| Compound | Case | Functional | Remark | Result |
|---|---|---|---|---|
| H₂S-adsorbed hydroxylated m-HfO₂ (1̄11) surface, 2.3 bridging and 2.3 terminal OH groups/nm² | adsorbed without dissociation, 0.76/nm² | HSE06-D3//r2SCAN+rVV10 | not checked against measurements | energy of adsorption, negative when adsorption is favorable -0.99 eV |
| N₂O on the (101) face of low-cristobalite SiO₂ bearing 4.9 single silanol groups per nm² | adsorbed without dissociation, 0.61/nm² | rev-vdW-DF2//r2SCAN+rVV10 | the same calculation in r2SCAN+rVV10 missed its lab check | energy of adsorption, negative when adsorption is favorable -0.22 eV |
| SiI3N(C(CH3)(NCH3))(CH3) adsorbed on Si-terminated IrSi(011) (axes b < a < c) | - | optB88-vdW//rev-vdW-DF2 | the same calculation in rev-vdW-DF2 missed its lab check; a lower, chelated state may have been missed | E_ad (negative = bound) -1.63 eV; formation energy against CH₄(g), NH₃(g), SiH₄(g), HI(g) and H₂(g) 0.07 eV |
| N₂H₄/Ir(111) with 3.1 acac nm⁻² preadsorbed | 1.61 nm² cell, acac: acetylacetonate | rev-vdW-DF2 | this method missed its lab check on clean surfaces; the layer rearranges into a higher form than its reference, and a lower one may exist; the layer has a lower arrangement that the search missed; the search may have missed a lower arrangement of the layer | E_ad (negative = bound) -1.60 eV |
| HCl on alpha-Al₂O₃(0001) bearing 5.1 singly coordinated OH and 5.1 bridging OH per nm² | adsorbed without dissociation, 0.73/nm² | ωB97M-V//r2SCAN+rVV10 | not checked against measurements; at best metastable, as a reacted form is lower in r2SCAN+rVV10 | energy of adsorption, negative when adsorption is favorable -0.22 eV |
| SiHMe3 adsorbed on a free monolayer of h-BN | adsorbed without dissociation, 0.74/nm² | rev-vdW-DF2//r2SCAN+rVV10 | not checked against measurements | energy of adsorption, negative when adsorption is favorable -0.31 eV |
| CF₃I adsorbed on the bare (111) facet of Cu | adsorbed without dissociation, 1.14/nm² | vdW-DF2 | the same calculation in r2SCAN+rVV10 missed its lab check | energy of adsorption, negative when adsorption is favorable -0.35 eV |
| HF on β-Si₃N₄(0001) with surface coverages of 6.0 OH/nm² and 6.0 NH/nm² | adsorbed without dissociation, 0.67/nm² | RPA+rSE@PBEsol//r2SCAN+rVV10 | not checked against measurements; the surface is metastable, as it has a lower form | energy of adsorption, negative when adsorption is favorable -0.50 eV |
| RuCp2 adsorbed on fluorinated bixbyite In2O3(111), with 3.4 bridging F per nm² | adsorbed without dissociation, 0.56/nm² | HSE06-D3//r2SCAN+rVV10 | not checked against measurements | energy of adsorption, negative when adsorption is favorable -1.27 eV |
| HCl on a Ge(100)-(2×1) slab whose dimer atoms each carry one H | adsorbed without dissociation, 0.78/nm² | rev-vdW-DF2//r2SCAN+rVV10 | not checked against measurements | energy of adsorption, negative when adsorption is favorable -0.18 eV |
| SiBr2 adsorbed on Si-terminated TiSi(210) (axes b < c < a) | - | rev-vdW-DF2 | this method missed its lab check | E_ad (negative = bound) -2.70 eV; formation energy taking HBr(g), SiH₄(g) and H₂(g) as reference states -2.92 eV |
| acetylacetone (enol) adsorbed on Si(111), with one Cl on each top Si atom | adsorbed without dissociation, 0.87/nm² | rev-vdW-DF2//r2SCAN+rVV10 | not checked against measurements | energy of adsorption, negative when adsorption is favorable -0.37 eV |
| F atom adsorbed on Mo(110) at an O precoverage of 10.7 nm⁻² | cell cross-section 1.12 nm^2 | rev-vdW-DF2 | this method missed its lab check on clean surfaces; the layer has a lower arrangement that the search missed | E_ad (negative = bound) -5.01 eV; shift in adsorption energy vs. the clean surface (positive if weaker) 0.17 eV |
| HBr adsorbed on Si0.5Ge0.5(100), with OH on each dimer's Si and H on its Ge, on alternate sides of the row | coverage 0.82 per nm², intact | HSE06-D3//r2SCAN+rVV10 | not checked against measurements; one random arrangement of the alloy | energy of adsorption, negative when adsorption is favorable -0.52 eV |
| MoO₂Cl₂ adsorbate on non-crystalline InGaZnO₄ with an areal density of 6.9 OH groups per nm² | adsorbed without dissociation, 0.86/nm² | RPBE-D3//r2SCAN+rVV10 | not checked against measurements; partly dissociated, with a bond stretched by over 18%; one small patch, and a learned potential made the glass; the surface is metastable, as it has a lower form; at best metastable, as a reacted form is lower in r2SCAN+rVV10; a bond of the surface opens | energy of adsorption, negative when adsorption is favorable -1.11 eV |
| MeSH adsorbed on bare C54-TiSi2(001) | coverage 0.64 per nm², intact | rev-vdW-DF2 | not checked against measurements; the thin slab distorts; the surface is metastable, as it has a lower form | energy of adsorption, negative when adsorption is favorable -1.14 eV |
| aniline adsorbed on a free monolayer of MoS2 | adsorbed without dissociation, 0.72/nm² | rev-vdW-DF2//r2SCAN+rVV10 | not checked against measurements | energy of adsorption, negative when adsorption is favorable -0.61 eV |
| CH₃CH₂CH₃ on Ni-terminated δ-Ni₂Si(100), axes b < a < c | - | rev-vdW-DF2 | this method missed its lab check | E_ad (negative = bound) -0.54 eV; reaction energy of formation from gaseous CH₄ and gaseous H₂ 0.79 eV |
| HN(CH3)2 adsorbed on Si-terminated NiSi2(111) | - | optB88-vdW//rev-vdW-DF2 | the same calculation in rev-vdW-DF2 missed its lab check | E_ad (negative = bound) -1.19 eV; formation energy taking CH₄(g), NH₃(g) and H₂(g) as reference states 0.69 eV |
| AlMe3 adsorbed on fluorinated rutile TiO2(110), with 5.2 terminal F and 5.2 bridging F per nm² | adsorbed without dissociation, 0.87/nm² | r2SCAN+rVV10 | not checked against measurements; the gap nearly closes, so it's sensitive to the cell and method; depends on the slab's thickness; counts from the monomer, though the vapour can be largely dimers; the surface is metastable, as it has a lower form; at best metastable, as a reacted form is lower in r2SCAN+rVV10 | energy of adsorption, negative when adsorption is favorable -0.40 eV |
| Hdmpd adsorbed on Ru(10-15) | Hdmpd: 2,4-dimethyl-1,3-pentadiene | r2SCAN+rVV10//rev-vdW-DF2 | the same calculation in rev-vdW-DF2 missed its lab check | E_ad (negative = bound) -3.68 eV; reaction energy of formation from gaseous CH₄ and gaseous H₂ 3.53 eV |
| adsorbed CH₃ on Si-terminated CoSi₂(111) | - | r2SCAN+rVV10//rev-vdW-DF2 | the same calculation in rev-vdW-DF2 missed its lab check | E_ad (negative = bound) -2.34 eV; reaction energy of formation from gaseous CH₄ and gaseous H₂ 0.01 eV |
| ZnF₂/Rh(111) | - | optB88-vdW//rev-vdW-DF2 | the same calculation in rev-vdW-DF2 missed its lab check; some starts fell apart, so it may be short-lived | E_ad (negative = bound) -1.36 eV; formation energy with Zn(s), HF(g) and H₂(g) as reference states -1.05 eV |
| SiH₂Cl₂ on fluorinated β-Ga₂O₃(010) (2.9 terminal F and 8.7 bridging F per nm²) | adsorbed without dissociation, 0.73/nm² | RPBE-D3//r2SCAN+rVV10 | not checked against measurements; the surface is metastable, as it has a lower form; at best metastable, as a reacted form is lower in r2SCAN+rVV10 | energy of adsorption, negative when adsorption is favorable -0.29 eV |
| H2Se adsorbed on bare W(110) | coverage 0.88 per nm², intact | RPBE | the same calculation in r2SCAN+rVV10 missed its lab check; at best metastable, as a reacted form is lower in r2SCAN+rVV10 | energy of adsorption, negative when adsorption is favorable -0.51 eV |
| CH₃OH adsorbate on the Al/Ir-terminated IrAl(110) facet | - | rev-vdW-DF2 | this method missed its lab check | E_ad (negative = bound) -0.78 eV; formation energy taking CH₄(g), H₂O(g) and H₂(g) as reference states 0.39 eV |
| Ti(NMe2)4 adsorbed on bare Ni(111) | adsorbed without dissociation, 1.20/nm² | r2SCAN+rVV10 | this method missed its lab check | energy of adsorption, negative when adsorption is favorable -2.46 eV |
| SiH2Cl2 adsorbed on Si-terminated ZrSi2(021) (axes c < a < b) | - | r2SCAN+rVV10//rev-vdW-DF2 | the same calculation in rev-vdW-DF2 missed its lab check | E_ad (negative = bound) -0.46 eV; formation energy taking HCl(g), SiH₄(g) and H₂(g) as reference states -2.13 eV |
| atomic F adsorbed on Co/Si-terminated CoSi(100) | - | optB88-vdW//rev-vdW-DF2 | the same calculation in rev-vdW-DF2 missed its lab check | E_ad (negative = bound) -5.02 eV; reaction energy of formation from gaseous HF and gaseous H₂ -1.22 eV |
| CH₂NH/Pt(111) | - | rev-vdW-DF2 | this method missed its lab check | E_ad (negative = bound) -1.57 eV; formation energy taking CH₄(g), NH₃(g) and H₂(g) as reference states 0.84 eV |
| Ru(EtCp)2 adsorbed on amorphous Si2N2O with 1.7 NH2, 3.4 OH and 3.4 NH per nm² | adsorbed without dissociation, 0.85/nm² | HSE06-D3//r2SCAN+rVV10 | not checked against measurements; one small patch, and a learned potential made the glass; the surface is metastable, as it has a lower form | energy of adsorption, negative when adsorption is favorable -0.96 eV |
| HN(CH₃)₂/Co(0001) | - | optB88-vdW//rev-vdW-DF2 | the same calculation in rev-vdW-DF2 missed its lab check | E_ad (negative = bound) -1.15 eV; formation energy taking CH₄(g), NH₃(g) and H₂(g) as reference states 0.73 eV |